Calculations on the gas-phase ligand exchange via proton transfer IrF6 + HN(CH3)2 → Ir(N(CH3)2)F5 + HF with transition-state theory with Eckart tunneling on ωB97M-V//ωB97X-D3(BJ) (remark: this method missed its lab check on rates; needs a change of spin, so may be far slower; strong spin-orbit coupling is left out) yield a quartet-channel log₁₀[k_HPL/(cm³ molecule⁻¹ s⁻¹)] at 100 °C of -13.0, a quartet-channel log₁₀[k_HPL/(cm³ molecule⁻¹ s⁻¹)] at 200 °C of -12.8, a quartet-channel log₁₀[k_HPL/(cm³ molecule⁻¹ s⁻¹)] at 300 °C of -12.7 and a quartet-channel log₁₀[k_HPL/(cm³ molecule⁻¹ s⁻¹)] at 400 °C of -12.5.

Calculations on the initial uptake of HfCl4 after the inhibitor trimethoxy(propyl)silane (100 Pa; a layer with a one-molecule gap in each cell wherever it stays) on bare W(110) against amorphous Si3N4 having 4.3 NH2 and 4.3 NH sites per nm² (precursor partial pressure 10 Pa) with transition-state theory on r²SCAN+rVV10 (no better than guessing on published processes) (remark: this method missed its lab check on sticking probabilities; first steps on ideal surfaces, not a film's selectivity; one patch of a glass that a learned potential made; the slab has a lower form; this approach missed its lab check on selectivity) yield a log10 of the uptake rate ratio of W(110) to Si3N4 at 150 °C of 0.0.

With r²SCAN with semicore states, we obtain for a Ga atom (bonded to 4 O at 1.82 to 1.91 Å) in amorphous Ga-Zn oxide (Ga:Zn = 1:1) (defect-free, quenched sample 2) (remark: such values missed their lab check; a learned potential made the glass) a ⁷¹Ga quadrupole coupling C_Q (eQV_zz/h) of -18.0 MHz.

Calculations on the H_i defect in YAl3N4 (Cm, #8) (atomically ordered alloy) with r²SCAN with HSE06 band edges (remark: a lower state may be missing; the host's gap may be too narrow) yield a charge-state transition level (1+/1-) referenced to the VBM of 2.98 eV and a charge-state transition level (1+/1-) under the CBM of 0.73 eV.

With r²SCAN+rVV10, we obtain for the reaction Si-N + H2O → Si-OH + H-N of one molecule with one Si-N bond in a-SiOCN (11 at.% H, Si40O40N18C10H14 supercell) (at one 1.75 Å bond picked for a low product, with the attacked Si bonded to 2 O and 2 N, and the leaving N to 3 Si at angles of 125° and 126° to the bond, before the molecule comes) (remark: the glass is a bond-switching model) a Bader charge on the attacked Si atom of 3.18 e and a Bader charge of the leaving nitrogen of -2.29 e.

With PBE0-D3(BJ), we obtain for the gas-phase reaction Sn(OMe)4 → Sn(OMe)3 + OMe a Sn-O bond length to the leaving ligand in the reactant of 1.945 Å, a total Wiberg-Mayer bond order to the leaving ligand of 0.73, a compliance-based force constant of the bond that breaks of 335 N/m, a QTAIM charge of the leaving ligand in the reactant of -0.62 e and a bond snapping energy (electronic, unrelaxed fragments) of 315 kJ/mol.

Calculations on a C atom (bonded to 2 H, N and C; C-N 1.45 Å, C-C 1.53 Å) of intact adsorbed Hf(NEtMe)4 on bare Ru(0001) (coverage 0.63 per nm²) with r²SCAN ΔSCF on r²SCAN+rVV10 geometries (remark: not checked against measurements; the hole is probably overscreened in this small cell; a charge-transfer final state, so the main line may lie higher) yield a core-level C 1s binding-energy shift (relative to C bonded to 2 H, N and C in gaseous Hf(NEtMe)4, after adding the adsorbate-free surface's work function) of 0.34 eV and a final-state (screening) part of the C 1s shift (relative to C bonded to 2 H, N and C in gaseous Hf(NEtMe)4, after adding the adsorbate-free surface's work function) of -1.38 eV.

Calculations on the gas-phase reaction AlH2Cl → AlH2 + Cl with r²SCAN-D4//PBE0-D3(BJ) (remark: not checked against measurements) yield a reaction enthalpy at 298 K of 494.3 kJ/mol.

With r²SCAN+rVV10, we obtain for (001)-oriented polar orthorhombic Hf0.5Zr0.5O2 (space group Pca2_1) between short-circuited (110)-oriented tungsten electrodes (8 cation planes thick, ordered alloy, bcc W strained to fit the film, abrupt single-domain model, polarization counted from cubic fluorite, with 1/2 O added for each outermost cation at its top interface, polarized toward the top interface, planes counted from the interface that the polarization points away from) (remark: not checked against measurements) an average cation charge from Bader analysis in cation layer 7 of 2.66 e and an average cation charge from Bader analysis in cation layer 8 of 2.43 e.

Calculations on HCl adsorbed on hydroxylated α-quartz SiO2(0001) with 9.7 geminal OH groups per nm² (intact molecule, surface coverage 0.70 nm^-2) with RPA@PBEsol//r²SCAN+rVV10 (remark: not checked against measurements) yield an adsorption energy (negative if bound) of -0.11 eV.

With r²SCAN+rVV10, we obtain for one Pd atom on free-standing monolayer 1H-MoS2 with one S vacancy in the upper face, at 4% biaxial tension (at the transition state for passing through) a deformation energy of the sheet of 3.34 eV.

With transition-state theory on r²SCAN+rVV10, we obtain for the reaction O-[C5H13O2Si]* + Hf(NMe2)4 → O-Hf(NMe2)3* + [C5H13O2Si]NMe2* (Hf(NMe2)4 = tetrakis(dimethylamido)hafnium) at a full inhibitor layer of trimethoxy(propyl)silane (bound by Si(nPr)(OMe)3 + H* → SiC5H13O2* + CH4O; 2.5 per nm²), less one molecule per cell, on a-HfO2 with a surface OH coverage of 6.7 per nm² (1.19 nm² periodic slab, gas held at 10 Pa) (remark: not checked against measurements; a by-product's leaving isn't counted; from a constrained structure, not a true saddle; one patch of a glass that a learned potential made; other bonds change too; the product can fall back, so it assumes a further step that takes 1 s; the true top may be higher; with estimated vibrations) a log10 of the site-normalized net reaction rate in s⁻¹ at 150 °C, with competing channels neglected of -20.7, a log10 of the site-normalized net reaction rate in s⁻¹ at 250 °C, with competing channels neglected of -20.7 and a log10 of the site-normalized net reaction rate in s⁻¹ at 350 °C, with competing channels neglected of -20.7.

Calculations on atomic O adlayer on Al/Ir-terminated IrAl(110) (supercell area of 1.02 nm²) with rev-vdW-DF2 yield a Φ at 7.8 adsorbates per nm² of 5.97 eV and a layer-averaged Bader charge of the adsorbates at a surface density of 7.8 nm⁻² of -1.41 e.

With ωB97M-V//ωB97X-D3(BJ), we obtain for the gas-phase dissociative electron attachment e⁻ + CuHCl → CuH⁻ + Cl (remark: not checked against measurements) a reaction threshold energy from thermochemistry at 0 K of 2.18 eV.

Calculations on a Zn atom (bonded to 3 O at 1.98 to 2.13 Å and 1 Ga at 2.48 Å; 3.0 Å from the defect's centre; 1.3 Å into the amorphous In3GaZn2O8 from the interface) at an O vacancy with added H (charge +1; 0.4 Å into the amorphous HfO2 from the interface) in a stack of amorphous In3GaZn2O8 with an amorphous HfO2 overlayer with HSE06 ΔSCF (remark: atoms' shifts narrowly missed their lab check; one small model of the interface; atoms move off their sites; the passivant doesn't stay bonded at the defect) yield a change in the same atom's Zn 2p binding energy on introducing the defect of 0.41 eV.

Calculations on Mo self-diffusion along the Σ11 (332)[1-10] symmetric tilt grain boundary in bcc Mo with r2SCAN meta-GGA (remark: this method missed its lab check) yield an Arrhenius activation energy for diffusion along [1-10], including any point-defect formation term of 3.03 eV, an Arrhenius activation energy for diffusion along [11-3], including any point-defect formation term of 2.75 eV and an activation energy difference relative to bulk diffusion, along the easiest direction of -1.67 eV.

Calculations on an O vacancy close to the interface of a HfO2/SiO2 gate stack on Si0.75Ge0.25(001) biaxially strained to match Si (2.2 Å into the amorphous SiO2 from interface 1, the upper (001) face of Si0.75Ge0.25 against SiO2, at a site bonded to 2 Si) with HSE06 hybrid DFT (remark: one site in one model) yield an integrated spin density in charge state +1 of 1 μ_B, a shortest distance between Si atoms on opposite sides of the vacancy, charge state +1 of 2.93 Å and a largest atomic Hirshfeld spin population, on Si, charge state +1 of 0.61 μ_B.

With HSE06 on r²SCAN geometries, we obtain for an In atom (bonded to 6 O; 3.05 Å from the defect) at interstitial H (charge -1; as a hydroxyl; nearest metals Ga at 2.7 Å, In at 2.8 Å, In at 2.8 Å, Zn at 2.9 Å and In at 2.9 Å) in amorphous InGaZnO4 (remark: such values missed their lab check, which had only other elements; a learned potential made the glass; it may ionize in a larger cell; metals trap two of the electrons, and in HSE06 such forms are almost never as stable as charge +1; the sign means little, as η is near 1) a ¹¹⁵In NQCC (C_Q) of 175 MHz.

Calculations on the aqueous cleavage of the Si-C bond of Si(OSiH3)3-CH3 (a cluster model of a low-k organosilicate) by water (3 further explicit waters, in pure water, associative path) with DLPNO-CCSD(T)/CBS//B3LYP-D4 plus ωB97M-V/SMD solvation (remark: this method missed its lab check) yield a Δ‡G at 25 °C (greatest increase from the reactants or any preceding local minimum) of 220.9 kJ/mol and a log10 of the Eyring rate constant per bond (s⁻¹) in pure water at 25 °C of -25.9.

With r2SCAN meta-GGA, we obtain for monolayer CuInP2S6 in the CuInP2S6-type structure (+2% equibiaxial strain, geometry optimization from a polar initial guess, dipole moment upward) (remark: not checked against measurements) a valence band edge referenced to the upper vacuum level of -6.098 eV and a conduction band minimum relative to the top vacuum level of -4.258 eV.

With r2SCAN meta-GGA, we obtain for interstitial F in amorphous In-Ga-Zn oxide (In:Ga:Zn = 4:1:1) (charge -1, as a fluoride ion, with F bonded to In at 2.13 Å, In at 2.17 Å) (remark: a learned potential made the glass) a maximum harmonic wavenumber ν̃_max of the defect atoms, host held fixed of 380 cm-1 and a Bader charge q_Bader of that F of -0.80 e.

With r²SCAN+rVV10, we obtain for a free-standing (011) slab of polar orthorhombic (Pca21) Hf0.5Zr0.5O2 with 8 cation layers (3 NH3 adsorbed for every 37 Å² of each face, alternately stacked Hf and Zr planes, polar direction parallel to c) (remark: the same calculation in HSE06 missed its lab check; some molecules are loosely bound and turn easily; sensitive to the arrangement of H; the k-mesh can miss a band edge) an ionisation energy I from bulk E_v at the surface with positive bound charge of 4.82 eV and an ionisation potential from the bulk valence band maximum at the negatively polarised face of 5.75 eV.

With ωB97M-V/C-PCM//B3LYP-D4 with no outer waters, we obtain for the aqueous equilibrium [TaO(OH)3(H2O)2] + C2H4O2 ⇌ [Ta(C2H3O2)(OH)4(H2O)] + H2O (ligand, in any protonation state: acetate) (remark: not checked against measurements, and ωB97M-V/SMD's mean absolute error on binding constants is 8.1 log units) a base-10 logarithm of the equilibrium constant at 25 °C of 7.0.

Calculations on Ir_3 on NH-terminated TiN(111), NH filling every site of the next N layer (most stable flat-lying geometry) with r²SCAN+rVV10 (remark: an idealized termination; the flat form isn't level) yield a d_min(Ir-Ir) in the cluster of 2.22 Å, a shortest bond length to surface N of 1.98 Å, a cluster net charge from Bader analysis of -0.35 e, a Hirshfeld net spin population N↑ − N↓ of the cluster of 0.0 μ_B and an adhesion energy relative to the free cluster frozen in its supported geometry (positive = bound) of 2.71 eV.

Calculations on the polar Pca2₁ phase of HfO2 with 9.38 cat.% Ni and compensating vacancies on 4.69% of O sites (zero stress, single Hf29Ni3O61 SQS, lowest-energy unconstrained switching path found, 32 f.u. reversed) with DFT-LDA (remark: not checked against measurements; its saddle is one of uniform reversal) yield a ferroelectric switching barrier of 28.6 meV per formula unit.

Calculations on the gas-phase ion-pair formation e⁻ + Ru(iPrCp) → Ru⁺ + iPrCp⁻ + e⁻ with B2GP-PLYP-D3(BJ)//ωB97X-D3(BJ) (remark: not checked against measurements; an atom's spin-orbit lowering may be too small) yield a reaction threshold energy from thermochemistry at 0 K of 8.85 eV.

With B2GP-PLYP-D3(BJ)//ωB97X-D3(BJ), we obtain for dissociative electron capture by PdS to give Pd + S⁻ in the gas phase (remark: not checked against measurements) a reaction threshold energy from thermochemistry at 0 K of 0.72 eV.

Calculations on gaseous BiMe2 (name: dimethylbismuth) with r²SCAN-D4//ωB97X-D3(BJ) (remark: not checked against measurements) yield a vertical ionization energy of 7.28 eV, a vertical EA of 0.69 eV, an adiabatic electron affinity (AEA) of 0.81 eV and an anion VDE of 0.78 eV.

Calculations on EtOH adsorbed on bare CoSi2(111), ending in a Si-Co-Si trilayer (intact molecule, surface coverage 0.91 nm^-2) with r²SCAN+rVV10 yield a net charge of the adsorbed species by Bader partitioning of -0.06 e and an adsorbate-induced work function change of -1.24 eV.

With r²SCAN+rVV10, we obtain for Ti(NMe2)4 adsorbed on Si(100)-(2×1), with one NH2 and one H on each dimer, and every NH2 on the same side of the row (coverage 0.85 per nm², intact) (remark: not checked against measurements) an adsorption energy (negative if bound) of -0.69 eV.

Calculations on a Ga atom (bonded to 5 O; 3.84 Å from the defect) at an O vacancy holding one H (charge +1; as H on metal; the missing O was bonded to 1 Ga and 3 Zn; nearest metals Ga at 1.7 Å, Zn at 2.1 Å, Zn at 2.1 Å, Zn at 2.3 Å and Ga at 3.0 Å) in amorphous In-Ga-Zn oxide (In:Ga:Zn = 1:3:2) with r2SCAN meta-GGA (remark: not checked against measurements; a learned potential made the glass; without the cell's charged background, about 0.2 eV higher per unit of positive charge; with the core hole its sign may differ) yield an initial-state Ga 1s core-level binding energy shift relative to the Ga average in the defect-free film of 0.09 eV and an initial-state chemical shift of the Ga 1s XPS binding energy from the same atom's defect-free value of 0.12 eV.

With DD-PBE0 on r²SCAN geometries, we obtain for Cu_i in amorphous Si4O5N2 (charge q = +2, E_F − E_VBM = E_g/2, mean of the per-cell minimum-energy sites) (remark: not checked against measurements; a learned potential made the glass) a solution energy (atomic Cu reference) of 0.24 eV.